According to optB86b-vdW on r²SCAN geometries, Fe diffusion by exchange with a vacancy in hexagonal Ti₅Si₃ [P6₃/mcm] (substitutional on the Ti site, paired with V_Ti) has a magnetic moment of Fe (in the lowest state) of 1.06 μB.